Simulation summary

| compound | space group | system | functional | remark | result |
|---|---|---|---|---|---|
| tetragonal Ru₃Rh₂NiAl₂ | P4/mmm, #123 | - | r²SCAN | - | density of states within about 0.2 eV of the Fermi level 0.822 states/eV per atom |
| tetragonal Ta₂Ru₄CoNi | P4/mmm, #123 | - | mBEEF | - | density of states within about 0.2 eV of the Fermi level 0.889 states/eV per atom |
| monoclinic La₄AlSbSe₂ | P2/m, #10 | - | LDA | - | density of states within about 0.2 eV of the Fermi level 0.421 states/eV per atom |
| rhombohedral Ga₂SeTe₂ | R3̄m, #166 | cell parameters taken from Sb₂SeTe₂ | LDA | - | density of states within about 0.2 eV of the Fermi level 0.549 states/eV per atom; elastic constant C11 10.19 GPa; elastic constant C12 48.33 GPa; elastic constant C13 -5.05 GPa; elastic constant C33 -17.41 GPa; elastic constant C44 0.39 GPa |
| monoclinic Ca₂Pt₂In | C2/c, #15 | - | r2SCAN+SOC | - | density of states within about 0.2 eV of the Fermi level 0.334 states/eV per atom |
| tetragonal K₂TlScCl₆ | P4/mmm, #123 | - | rev-vdW-DF2 | - | density of states within about 0.2 eV of the Fermi level 0.163 states/eV per atom |
| B2 RuGa | - | (001) in-plane biaxial strain of +1.5%, no out-of-plane cell relaxation | r²SCAN | - | density of states within about 0.2 eV of the Fermi level 0.873 states/eV per atom; mean Fermi velocity 4.936 10⁵ m/s; energy relative to the unstrained cell 8.666 meV/atom; mean in-plane stress, positive in tension 6.855 GPa |
| Fe2PtPd3Ni2 | Pmmm | - | PBEsol | - | density of states within about 0.2 eV of the Fermi level 0.887 states/eV per atom; spin polarisation near the Fermi level -63.37 %; largest spin moment on one atom 3.118 μB |
| Nb3Mo2Al | P4/mmm | - | rSCAN | - | density of states within about 0.2 eV of the Fermi level 0.553 states/eV per atom |
| cubic CoRu₂Sb | Fm3̄m, #225 | (111) biaxial strain, ε = +1% | rVV10 | - | density of states within about 0.2 eV of the Fermi level 1.081 states/eV per atom; mean Fermi velocity 2.111 10⁵ m/s; spin polarisation near the Fermi level -21.79 %; largest spin moment on one atom 1.793 μB; magnetocrystalline anisotropy (positive for an easy axis) -0.025 meV/atom; magnetocrystalline anisotropy per volume (positive for an easy axis) -0.267 MJ/m³ |
| cubic Au₃SO₄F | P4̄3m, #215 | - | LDA+U | - | density of states within about 0.2 eV of the Fermi level 0.434 states/eV per atom |
| GdMnSi | P4/nmm | +1% biaxial strain in the (100) plane, other dimensions held | r²SCAN | - | density of states within about 0.2 eV of the Fermi level 0.605 states/eV per atom; spin polarisation near the Fermi level -30.84 %; largest spin moment on one atom 6.927 μB |
| rhombohedral InGaAs₂ | R3̄m, #166 | (112̄0) biaxial strain, ε = +0.75% | PBEsol | - | density of states within about 0.2 eV of the Fermi level 0.539 states/eV per atom; mean Fermi velocity 7.868 10⁵ m/s |
| tetragonal Pd₆AuAg | P4/mmm, #123 | - | PBEsol | doubtful | density of states within about 0.2 eV of the Fermi level 1.046 states/eV per atom |
| orthorhombic W₂Mo₂CrC₅ | Amm2, #38 | (001) biaxial strain, ε = -3% | PBEsol | - | density of states within about 0.2 eV of the Fermi level 0.201 states/eV per atom; energy relative to the unstrained cell 50.36 meV/atom; mean in-plane stress, positive in tension -28.55 GPa |
| MgSc4Al5 | P4/mmm | +1.5% biaxial strain in the (001) plane | PBEsol | - | density of states within about 0.2 eV of the Fermi level 0.564 states/eV per atom; energy relative to the unstrained cell 1.573 meV/atom; mean in-plane stress, positive in tension 0.930 GPa |
| tetragonal Pt₅CuP | P4/mmm, #123 | uniaxial [100] strain of -1.2% | PBEsol | - | density of states within about 0.2 eV of the Fermi level 0.768 states/eV per atom; energy relative to the unstrained cell 1.040 meV/atom; uniaxial stress, positive in tension -1.757 GPa |
| hexagonal Rh₄Co₅Ni | P6̄m2, #187 | [112̄0] axis strained by +3%, remaining dimensions unchanged | BEEF-vdW | - | density of states within about 0.2 eV of the Fermi level 1.302 states/eV per atom; spin polarisation near the Fermi level -14.73 %; largest spin moment on one atom 1.815 μB |
| tetragonal Ta₂Ir₂Zn | P4/mbm, #127 | - | AM05 | - | density of states within about 0.2 eV of the Fermi level 0.516 states/eV per atom |
| Ta4CoRh | F-43m | - | MS-B86bl | not the ground state; doubtful | density of states within about 0.2 eV of the Fermi level 0.558 states/eV per atom |
| monoclinic Mo₂As₃ | C2/m, #12 | uniaxial [001] strain of -1% | r²SCAN | - | density of states within about 0.2 eV of the Fermi level 0.378 states/eV per atom; energy relative to the unstrained cell 0.938 meV/atom; uniaxial stress, positive in tension -1.662 GPa |
| CdZn2BiSb | P-3m1 | -1.5% biaxial strain in the (0001) plane | N12 | - | density of states within about 0.2 eV of the Fermi level 0.353 states/eV per atom; energy relative to the unstrained cell 3.402 meV/atom; mean in-plane stress, positive in tension -1.311 GPa |
| MnBGe | P21/m | - | optPBE-vdW | - | density of states within about 0.2 eV of the Fermi level 0.248 states/eV per atom |
| orthorhombic Au₂Ag₆P | Immm, #71 | - | r2SCAN+SOC | - | density of states within about 0.2 eV of the Fermi level 0.291 states/eV per atom |